DFT results

crystal, system, theory, remark, result
"substrate-free Hf0.5Zr0.5O2 film 12 cation layers thick, cut parallel to the (001) plane of the monoclinic P21/c crystal", "Hf and Zr in alternate planes, bare", r2SCAN+rVV10, this method missed its lab check, change from the bulk in the spacing between cation layers 7 and 8 (counted from the face with the higher vacuum level) 0.3 %; change from the bulk in the spacing between cation layers 8 and 9 (counted from the face with the higher vacuum level) 0.5 %; change from the bulk in the spacing between cation layers 9 and 10 (counted from the face with the higher vacuum level) 0.8 %; change from the bulk in the spacing between cation layers 10 and 11 (counted from the face with the higher vacuum level) 1.2 %; change from the bulk in the spacing between cation layers 11 and 12 (counted from the face with the higher vacuum level) 1.6 %
polar o-phase (Pca21) ZrO2 (111) film with 10 layers of metal ions and vacuum on both sides, "polar axis c, with 1 × (F⁻ added on the positive face and O replaced by F on the negative face) per 46 Å² cell", r2SCAN+rVV10, not checked against measurements, change from the bulk in the spacing between cation layers 7 and 8 (counted from the polarization's positive face) 0.0 %; change from the bulk in the spacing between cation layers 8 and 9 (counted from the polarization's positive face) 0.2 %; change from the bulk in the spacing between cation layers 9 and 10 (counted from the polarization's positive face) -0.4 %
a free-standing (101) film of 8 cation layers cut from polar orthorhombic (Pca21) HfO2, "polar axis c, with 3 NH3 taken up on each face per 36 Å² cell", r2SCAN+rVV10, not checked against measurements; it may have no barrier to the lower form; only metastable, change from the bulk in the spacing between cation layers 7 and 8 (counted from the polarization's positive face) -5.7 %